Calculated properties

In experiments on Ta2O5 (β), the formation enthalpy is -489 kcal/mol (powder, 298.15 K, combustion bomb calorimetry). We ran r²SCAN on Ta₂O₅ (I-4) and found that its E_form is -3.09 eV per atom.

When Tl₄BS₃I (Cm) is calculated with r²SCAN, the E_form is -0.52 eV per atom.

We ran r²SCAN+rVV10 on BaI₃Br (P2₁) and found that its E_form is -1.32 eV per atom.

We ran GGA-PBEsol on ScHfOs2 (Fm-3m) and found that its E_form is -0.51 eV per atom.

We ran r²SCAN on KThP₃O₁₀ (P2₁2₁2₁) and found that its E_form is -2.83 eV per atom.

We ran r²SCAN+rVV10 on Tl₄CdBr₆ (Im-3m) and found that its E_form is -0.91 eV per atom.

We ran r²SCAN on NaTi₂O₃ (P-3m1) and found that its E_form is -2.67 eV per atom.

When ordered Ta₀.₅Nb₀.₅S₃ (P-1) is calculated with r²SCAN+rVV10, the E_form is -0.92 eV per atom.

We ran r²SCAN on BaGe₂ (Fd-3m) and found that its E_form is -0.40 eV per atom.

We ran r²SCAN on RhTi₄N₃ (R-3m) and found that its E_form is -1.62 eV per atom.

We ran r²SCAN+rVV10 on Pt₃HgTl₂ (P6/mmm) and found that its E_form is -0.12 eV per atom.

We ran r²SCAN+rVV10 on HfPb₉ (P4/mmm) and found that its E_form is 0.04 eV per atom.

When VO(OH)₂ (Cmcm) is calculated with r²SCAN+D4, the E_form is -1.83 eV per atom.

When BaTi₂O₅ (Pnma) is calculated with r²SCAN+rVV10, the E_form is -3.45 eV per atom.

When TiCoGe (P-62m) is calculated with GGA-PBEsol, the E_form is -0.67 eV per atom.

We ran r²SCAN+rVV10 on LiCa2CuBi4 (P-4m2) and found that its E_form is -0.52 eV per atom.